Relaxed structures from a DFT study of an O vacancy near the interface of amorphous SiO2 on β-Ga2O3(-201)

They can include metastable forms and reference structures, such as a clean host or a free molecule. Learned potentials proposed many of the starting structures, and made any amorphous part.

A periodic cell (Ga120O311Si66), relaxed in HSE06:
497
Lattice="10.9108 10.5813 0 -10.2616 10.5813 0 0 0 27.0751" pbc="T T T"
Ga -6.48 6.849 0.307
Ga 4.105 6.848 0.31
Ga -2.265 11.189 0.375
Ga 8.323 11.189 0.375
Ga -0.322 2.908 0.664
Ga 1.757 4.779 0.698
Ga 0.003 13.49 0.663
Ga 2.083 15.361 0.696
O -0.806 1.128 0.846
O 3.509 5.181 0.843
O -0.482 11.71 0.846
O 3.835 15.763 0.838
O -4.763 7.191 0.92
O 5.823 7.191 0.92
O -2.538 9.415 0.91
O 8.049 9.414 0.908
O 1.43 3.042 1.118
O -1.615 6.548 1.056
O 1.755 13.624 1.117
O -1.289 17.128 1.053
O -8.188 10.916 1.219
O 2.397 10.918 1.218
Ga -4.207 8.853 1.339
O 0.176 8.901 1.272
Ga 6.38 8.853 1.337
O 0.501 19.481 1.271
O -7.545 8.014 1.389
O 3.039 8.014 1.389
O -3.318 12.234 1.415
O 7.268 12.235 1.413
O -4.293 4.489 1.475
O -5.447 10.125 1.539
O 5.14 10.124 1.537
O -6.143 12.975 1.493
O 4.444 12.975 1.49
O -3.969 15.069 1.476
O -1.517 3.876 1.591
O -1.192 14.456 1.591
O 0.833 5.996 1.694
O 1.159 16.577 1.694
Ga -5.705 14.684 2.222
Ga 4.881 14.685 2.22
Ga -3.146 3.246 2.308
Ga -4.006 6.117 2.341
Ga -1.551 8.479 2.285
Ga -10.109 10.674 2.282
Ga 0.476 10.674 2.282
Ga -4.941 11.809 2.345
Ga 5.645 11.809 2.343
Ga -2.822 13.827 2.309
Ga -3.682 16.698 2.341
Ga -1.226 19.061 2.284
Ga 1.487 7.56 2.432
Ga -7.06 9.623 2.424
Ga 3.526 9.623 2.422
Ga -7.785 12.692 2.412
Ga 2.801 12.692 2.41
Ga 1.813 18.141 2.431
Ga -0.896 5.481 2.545
Ga -0.571 16.062 2.543
O -3.385 8.02 2.984
O 7.201 8.02 2.983
O 0.785 1.543 3.307
O -8.877 9.325 3.334
O 1.708 9.325 3.334
O -1.059 10.072 3.266
O 9.527 10.072 3.265
O 1.11 12.124 3.306
O 2.974 3.699 3.397
O -5.514 5.694 3.388
O 5.073 5.695 3.39
O -0.551 7.301 3.422
O 3.299 14.28 3.394
O -0.227 17.881 3.421
O -2.633 5.34 3.459
O -6.782 11.339 3.469
O 3.805 11.338 3.466
O -4.477 13.465 3.466
O 6.11 13.464 3.465
O -2.309 15.92 3.458
O -3.893 10.694 3.645
O 6.694 10.694 3.642
O -2.052 2.287 3.66
O 0.134 4.392 3.735
O -6.046 8.55 3.682
O 4.539 8.55 3.68
O -1.728 12.869 3.661
O 0.458 14.973 3.735
O 2.321 6.546 3.793
O 2.647 17.127 3.792
Ga -0.359 2.697 4.203
Ga 1.843 4.832 4.241
Ga -2.226 11.198 4.177
Ga 8.36 11.198 4.176
Ga -0.034 13.278 4.201
Ga 2.168 15.413 4.238
Ga -6.542 6.886 4.269
Ga 4.043 6.887 4.268
Ga -4.393 9.061 4.265
Ga 6.193 9.062 4.263
Ga -9.037 9.423 5.231
Ga 1.548 9.423 5.231
Ga -2.807 5.229 5.301
Ga -0.647 7.324 5.291
Ga -6.842 11.519 5.314
Ga 3.744 11.518 5.311
Ga -4.659 13.662 5.275
Ga 5.928 13.66 5.273
Ga -2.483 15.811 5.3
Ga -0.321 17.906 5.29
O -7.363 9.84 5.848
O 3.222 9.84 5.847
O -3.295 3.555 5.866
O -1.118 5.653 5.892
O 1.032 7.774 5.854
O -5.16 11.989 5.879
O 5.426 11.988 5.876
O -2.972 14.138 5.868
O -0.793 16.234 5.889
O 1.358 18.354 5.852
O -3.997 6.415 6.034
O 6.589 6.416 6.034
O -1.852 8.512 6.004
O 8.734 8.514 6
O -10.197 10.62 6.02
O 0.388 10.617 6.022
O -0.482 2.813 6.075
O 1.686 4.916 6.102
O -6.729 7.028 6.11
O 3.854 7.03 6.109
O -4.562 9.165 6.087
O 6.023 9.167 6.084
O -2.36 11.299 6.054
O 8.225 11.3 6.052
O -7.992 12.723 6.097
O 2.593 12.72 6.091
O -0.158 13.392 6.073
O -5.814 14.834 6.094
O 4.774 14.833 6.091
O 2.014 15.496 6.1
Ga -1.189 10.041 7.038
Ga 9.396 10.044 7.035
Ga 0.704 1.563 7.086
Ga -2.28 2.463 7.076
Ga 2.901 3.672 7.124
Ga -0.073 4.548 7.11
Ga -5.528 5.791 7.104
Ga 5.057 5.795 7.101
Ga 2.085 6.671 7.084
Ga -3.381 7.925 7.104
Ga 7.204 7.931 7.101
Ga -6.348 8.804 7.124
Ga 4.235 8.805 7.122
Ga -4.162 10.946 7.131
Ga 6.423 10.946 7.131
Ga 1.031 12.141 7.084
Ga -1.952 13.042 7.074
Ga 3.228 14.25 7.118
Ga 0.254 15.129 7.103
Ga 2.413 17.25 7.085
O -1.085 1.227 8.088
O 3.273 5.418 8.12
O 0.538 6.089 8.122
O -5.137 7.554 8.097
O 5.448 7.557 8.092
O -7.903 8.207 8.103
O 2.681 8.207 8.105
O -2.969 9.682 8.08
O 7.615 9.685 8.081
O -5.733 10.364 8.111
O 4.853 10.362 8.113
O -0.76 11.806 8.091
O 3.603 15.996 8.121
O 0.864 16.67 8.115
O 1.106 3.321 8.162
O -1.633 3.957 8.162
O -3.481 12.466 8.167
O 7.102 12.466 8.164
O 1.435 13.898 8.153
O -1.305 14.538 8.156
O 0.154 19.54 8.25
O -4.483 4.725 8.325
O -2.333 6.821 8.297
O -0.174 8.957 8.259
O -8.556 11.074 8.328
O 2.028 11.072 8.331
O -4.159 15.31 8.326
O -2.006 17.408 8.289
O -6.332 13.202 8.393
O 4.25 13.196 8.385
Ga -0.642 7.282 8.834
Ga -0.315 17.866 8.824
Ga -2.805 5.153 8.908
Ga -9.07 9.396 8.856
Ga 1.514 9.395 8.865
Ga -2.477 15.739 8.891
Ga -6.881 11.533 8.975
Ga 3.704 11.529 8.977
Ga -4.652 13.654 8.969
Ga 5.928 13.65 8.969
Ga -1.231 1.338 9.93
Ga -3.15 9.809 9.944
Ga -0.908 11.919 9.934
Ga 0.959 3.424 10.038
Ga 3.116 5.529 9.969
Ga -5.31 7.667 9.959
Ga 5.271 7.682 9.95
Ga 7.433 9.82 9.95
Ga 1.3 13.998 10.024
Ga 3.464 16.103 9.974
O -3.59 8.088 10.407
O 6.993 8.093 10.402
O 9.155 10.249 10.401
O -1.439 10.255 10.415
O -5.758 5.966 10.472
O 4.811 5.978 10.452
O 0.417 1.772 10.581
O 2.637 3.88 10.615
O 0.736 12.361 10.585
O 2.968 14.458 10.612
O -0.759 7.304 10.687
O -6.396 8.911 10.687
O 4.184 8.917 10.685
O 1.315 9.419 10.7
O -0.428 17.888 10.677
O 1.645 19.996 10.69
O -2.912 5.199 10.782
O 2.029 6.772 10.767
O -4.291 10.935 10.795
O 6.305 10.945 10.819
O -7.115 11.724 10.789
O 3.468 11.724 10.79
O -4.603 13.832 10.837
O 5.957 13.821 10.825
O -2.577 15.787 10.766
O 2.368 17.35 10.761
O -0.216 4.574 10.938
O 0.13 15.167 10.905
O -1.952 12.885 11.274
O 8.647 12.868 11.261
Ga -2.604 7.033 11.609
Ga -0.363 9.175 11.614
Ga -2.276 17.619 11.6
Ga -0.036 19.753 11.601
Ga 0.502 6.182 11.697
Ga -7.886 8.365 11.742
Ga 2.702 8.364 11.75
Ga 0.838 16.773 11.683
Ga -4.556 15.53 11.774
Ga 6.063 15.5 11.809
Ga -8.774 11.279 11.904
Ga 1.812 11.279 11.91
Ga -3.843 12.378 11.943
Ga -1.431 14.738 11.932
Ga -1.809 4.135 11.98
Ga -5.929 10.44 11.95
Ga 4.664 10.448 11.955
Ga 6.746 12.419 11.973
Ga -6.727 13.377 12.024
Ga 3.864 13.377 12.02
O 8.65 8.648 12.448
O -1.937 8.643 12.461
O -4.216 6.472 12.627
O 6.372 6.461 12.613
O 10.705 10.75 12.632
O 0.111 10.763 12.638
O -7.649 10 12.682
O 2.939 10 12.686
O 4.203 4.413 12.831
O 0.691 7.857 12.837
O -5.498 12.163 12.765
O 5.084 12.165 12.777
O 4.519 14.998 12.835
O 1.019 18.438 12.828
O 1.924 2.305 12.929
O -1.622 5.942 12.948
Ga -1.147 12.002 12.939
Ga 9.446 11.988 12.916
O 2.249 12.889 12.928
O -1.296 16.522 12.929
O 1.431 5.156 13.019
O -6.935 7.278 13.006
O 3.663 7.267 13.001
O 1.746 15.739 13.011
O -4.886 9.367 13.172
O 5.7 9.364 13.171
O 7.294 14.262 13.171
O -0.899 3.098 13.339
O -2.786 11.316 13.319
O 7.808 11.318 13.332
O -0.577 13.7 13.324
Ga -3.11 9.503 13.535
Ga 7.476 9.505 13.522
Ga 3.103 5.677 13.613
Ga 3.418 16.262 13.595
Ga 0.839 3.542 13.735
Ga -5.203 7.634 13.717
Ga 5.396 7.628 13.723
Ga 1.166 14.124 13.736
Si -2.187 6.566 14.417
Si -1.872 17.124 14.413
O -3.207 7.845 14.522
O 7.374 7.835 14.5
Si 0.543 7.879 14.469
Si 0.859 18.456 14.46
Si -3.316 14.41 14.72
Si -3.616 3.861 14.825
O 0.84 9.379 14.949
O 1.156 19.956 14.944
O -0.823 7.214 15.041
O -0.506 17.79 15.025
O 1.65 6.861 15.067
O -2.493 15.817 15.146
O 1.97 17.44 15.06
O -2.809 5.248 15.157
O 0.73 4.191 15.443
O -5.761 7.248 15.402
O 4.817 7.254 15.403
O 1.069 14.767 15.444
O -2.627 13.124 15.533
O 7.96 13.126 15.518
O -4.773 14.539 15.543
O 5.806 14.548 15.495
O 3.131 5.149 15.639
O -1.023 10.976 15.627
O 9.56 10.973 15.634
O 3.458 15.739 15.646
Si 1.495 5.492 15.948
Si 1.818 16.077 15.948
Si 0.464 10.442 16.1
Si 0.788 21.014 16.1
O 1.125 1.132 16.305
O 1.456 11.721 16.297
Si 4.167 4.086 16.416
Si -2.182 11.855 16.399
Si 8.406 11.852 16.398
O -7.069 13.382 16.438
O 3.538 13.378 16.431
Si 4.491 14.675 16.405
Si -5.739 8.034 16.766
Si 4.847 8.038 16.767
O -6.688 9.371 16.841
O 3.897 9.376 16.842
O -3.418 10.924 16.903
O 7.16 10.943 16.902
O 6.371 8.492 17.148
O -4.216 8.48 17.156
Si -8.168 12.579 17.305
Si 2.425 12.584 17.297
O 0.938 5.926 17.372
O 0.496 9.555 17.437
O 1.258 16.513 17.37
O 0.818 20.122 17.433
O -1.38 12.288 17.725
O 9.2 12.315 17.715
O 4.431 4.581 17.944
O 4.805 15.158 17.924
O -6.347 7.14 17.993
O 4.246 7.151 18
Si -3.852 9.794 18.011
Si 6.732 9.802 18.009
O -2.525 4.147 18.19
O -7.255 11.631 18.211
O 3.334 11.637 18.208
O -2.175 14.717 18.194
O 1.264 2.927 18.345
Si -6.791 10.107 18.291
Si 3.794 10.112 18.291
O 1.603 13.523 18.334
O -1.455 6.42 18.702
O -1.139 17.003 18.702
Si -5.727 5.906 18.81
Si 4.85 5.905 18.812
O -4.128 6.131 18.823
Si 0.165 6.267 18.752
O -5.242 10.128 18.833
O 5.344 10.135 18.833
O -3.809 16.689 18.809
Si 0.48 16.848 18.751
Si -2.17 2.734 18.874
Si 0.981 9.205 18.936
Si -1.834 13.301 18.873
Si 1.305 19.78 18.934
O -2.616 9.527 19.035
O 7.973 9.54 19.026
Si -2.702 5.469 19.108
O -8.019 9.439 19.138
O 2.567 9.449 19.142
Si -2.379 16.039 19.101
O 0.742 7.655 19.285
O 1.061 18.233 19.291
O -3.203 12.779 19.575
O 7.375 12.782 19.573
Si 0.593 3.445 19.734
O 0.526 5.057 19.738
Si 0.924 14.025 19.727
O 0.843 15.635 19.734
O -0.051 10.087 19.835
O 0.276 20.671 19.828
O -0.903 2.842 19.862
O -0.564 13.406 19.863
O 4.291 5.9 20.331
Si -1.597 9.797 20.271
Si 8.992 9.802 20.266
O 4.615 16.465 20.324
O -2.698 4.98 20.648
O -2.378 15.559 20.645
O 1.368 3.066 21.074
O -2.158 11.037 21.118
O 8.433 11.044 21.111
Si -3.323 12.136 21.065
Si 7.263 12.138 21.065
O 1.712 13.647 21.06
O -1.497 8.559 21.313
O -4.768 11.454 21.303
O 5.821 11.453 21.305
O -1.175 19.147 21.309
O -7.272 10.278 21.723
O 3.318 10.277 21.727
Si 4.383 5.588 21.934
Si 4.71 16.167 21.931
Si -3.294 4.355 22.023
Si -2.972 14.935 22.02
O -6.733 12.88 22.135
O 3.859 12.878 22.147
O -2.944 13.318 22.093
O 7.646 13.32 22.091
Si -6.136 11.401 22.162
Si 4.455 11.399 22.167
O -4.536 15.303 22.162
O 6.054 15.303 22.16
Si 2.329 3.338 22.335
O 3.024 4.794 22.338
Si 2.657 13.918 22.333
O 3.352 15.374 22.341
O 0.879 8.795 22.533
O 1.2 19.379 22.53
Si -0.766 8.659 22.762
Si -8.43 9.782 22.81
Si 2.159 9.78 22.813
Si -0.445 19.244 22.759
O -6.074 6.87 22.912
O 4.51 6.87 22.92
O -2.329 4.925 23.174
O -2.007 15.507 23.171
O -9.074 11.174 23.28
O 1.513 11.173 23.28
O -1.306 10.004 23.504
O 9.277 10.007 23.502
O -1.266 7.347 23.568
O -0.947 17.931 23.563
O 1.483 3.093 23.721
O -5.75 11.12 23.704
O 4.847 11.113 23.706
O 1.802 13.674 23.714
O -7.54 9.193 24.018
O 3.049 9.194 24.021
Si -2.319 6.229 24.129
Si -1.996 16.81 24.126
O -3.853 6.658 24.248
O 6.732 6.655 24.252
Si 0.933 1.717 24.386
Si -5.366 7.19 24.367
Si 5.219 7.187 24.374
Si 1.255 12.299 24.383
O -5.066 8.777 24.606
O 5.519 8.772 24.62
Si -6.199 9.895 24.636
Si 4.389 9.893 24.641
O -0.643 1.599 24.739
O -0.321 12.179 24.737
Si -1.26 10.831 24.89
Si 9.327 10.832 24.889
O -1.87 5.81 25.605
O -6.292 6.7 25.58
O 4.292 6.693 25.584
O -1.542 16.39 25.601
O -2.573 11.323 25.656
O 8.014 11.323 25.656
O -8.574 11.993 25.8
O 2.01 11.996 25.798
O -0.668 9.709 25.92
O 9.92 9.708 25.916
O -6.507 10.443 26.128
O 4.078 10.448 26.13
O 0.224 7.238 26.311
O -8.792 9.372 26.333
O 1.792 9.375 26.332
O 0.55 17.818 26.31
O 0.118 4.644 26.721
Si 0.361 8.786 26.699
Si -8.002 10.739 26.667
Si 2.582 10.743 26.666
O 0.443 15.224 26.72
Si 0.687 19.366 26.698
Si -0.803 6.047 26.77
Si -0.478 16.628 26.768
